Within ωB97M-V//PBE0-D3(BJ), the gas-phase reaction CH2C(NH2)NH2 → CH2C(NH)NH2 + H is found to have a ΔHr(T = 298 K) of 361.5 kJ mol⁻¹.